Simulation summary

r2SCAN+rVV10 gives the (10-10) surface of GaN, capped with one NH2 per top-layer Ga and one H per top-layer N, in which 4.1 NH2 per nm² have been replaced by Br (simulation cell with a 0.99 nm² cross-section parallel to the surface) a mean QTAIM (Bader) atomic charge of added Br bonded to 1 Ga of -0.59 e and a mean Br-Ga bond distance for added Br coordinated to 1 Ga of 2.372 Å.

r2SCAN+rVV10 predicts that rearranged bare β-Si3N4(0001) after 3-for-1 replacement of nitrogen by bromine (2.7 N replaced per nm²) (simulation cell with a 1.50 nm² cross-section parallel to the surface) (remark: a rebuilt layer, which a real surface needn't reach) has a mean QTAIM (Bader) atomic charge of added Br bonded to 1 Si of -0.71 e and a mean Br-Si bond distance for added Br coordinated to 1 Si of 2.199 Å.

r2SCAN+rVV10 gives (2×1)-reconstructed Ge(100) with OH/H-capped dimers (one of each per dimer, every OH on the same side of the row) after OH→Cl exchange of 1.6 per nm² (simulation cell with a 1.28 nm² cross-section parallel to the surface) a mean QTAIM (Bader) atomic charge of added Cl bonded to 1 Ge of -0.56 e and a mean Cl-Ge bond distance for added Cl coordinated to 1 Ge of 2.191 Å.

r2SCAN+rVV10 predicts that a hydroxylated bixbyite Y2O3(111) slab with 3.1 OH_br per nm² plus 1.0 adsorbed HCl per nm² (simulation cell with a 1.94 nm² cross-section parallel to the surface) (remark: a rebuilt layer, which a real surface needn't reach) has a mean QTAIM (Bader) atomic charge of added Cl bonded to 3 Y of -0.83 e and a mean Cl-Y bond distance for added Cl coordinated to 3 Y of 2.934 Å.

r2SCAN+rVV10 gives hydroxylated m-ZrO2 (001) surface, bridging OH density 7.5 nm⁻², following replacement of 7.5 OH nm⁻² by F (simulation cell with a 1.07 nm² cross-section parallel to the surface) a mean QTAIM (Bader) atomic charge of added F bonded to 2 Zr of -0.76 e and a mean F-Zr bond distance for added F coordinated to 2 Zr of 2.135 Å.